Simulation summary

Compound, Symmetry, System, Method, Remark, Valence band maximum below the vacuum level [eV], experimental value
magnesium metagermanate(100) slab, "C2/m, no. 12", 11.6 Å thick, HSE06@PBE, -, 8.19, -
anti-CdCl2-type cesium monoxide(11-20) slab, -, 14.4 Å thick, r2SCAN meta-GGA, -, 2.12, -
MgZnSe2, P3m1, "(11-20) surface, 8.2 Å film", DFT (PBEsol), -, 6.06, -
molybdomenite (lead(II) selenite), -, "(001) surface, 12.8 Å thick", HSE06@PBE, -, 6.75, -
2H-aluminum monophosphide(11-20) slab, -, 5.8 Å thick, HSE06@PBE, -, 6.25, -
ordered Ge0.5Si0.5O2(010) slab, "Cmmm, no. 65", 6.1 Å thick, HSE06@PBE, -, 9.34, -
HfGeTe4, Cmc21, "(110) surface, 7.7 Å film", DFT (PBE), -, 4.77, -
B1 muriate of potash(001) slab, -, 9.4 Å thick, r2SCAN meta-GGA, -, 6.53, KCl (Fm-3m): ionisation energy = 8.72 eV (photoelectric threshold)
ordered Cd0.5Hg0.5S(11-20) slab, "P3m1, no. 156", 6.3 Å thick, HSE06@PBE, -, 6.59, -
HfSSe, "P3m1, no. 156", "2D form, 4-layer slab", r2SCAN meta-GGA, doubtful, 6.05, -
AlB2N3(010) slab, "Cm, no. 8", 6.6 Å thick, DFT-LDA, -, 5.26, -
Li3Ga2AlO6, C2/m, "(010) surface, 8.6 Å film", HSE06@PBE, -, 7.09, -
ordered Sc0.5Al0.5N(11-20) slab, "P3m1, no. 156", 10.0 Å thick, HSE06 hybrid DFT, -, 4.95, -
lithium indium ditelluride(11-20) slab, "P3m1, no. 156", 6.9 Å thick, PBE+D3(BJ), -, 5.31, -
tetragonal γ-lithium metaaluminate(001) slab, -, 11.0 Å thick, RPBE, -, 6.21, -
Ge3H, -, sheet, WC, -, 4.47, -